Simulation summary

Formula, Space group, Theory, me* [m0]
orthorhombic BaLa₂S₄, Cmcm, r2SCAN+rVV10, 0.67
monoclinic CsTlMnBr₄, P2₁/m, r2SCAN+U+rVV10, 1.00
C5H8N12O5, P-1, r2SCAN+rVV10, 19.00
orthorhombic Rb₂SeS₂, Cmc2₁, r2SCAN+rVV10, 0.59
Tl2PtCl6, Fm-3m, r2SCAN+rVV10, 0.65
LiZnP, F-43m, r2SCAN meta-GGA, 0.33
monoclinic Na₂Cr₂AsSe₆, C2/m, r2SCAN meta-GGA, 1.80
KFe2S3, Cmcm, r2SCAN meta-GGA, 16.00
monoclinic SrYAgSe₃, C2/m, r2SCAN+rVV10, 0.42
monoclinic LiTiCl₄, P2/m, r2SCAN+U+rVV10, 14.00
rhombohedral Sc₂O₃, R3̄c, r2SCAN meta-GGA, 2.10
Li4MgNi3O8, P2/c, r2SCAN+U, 2.00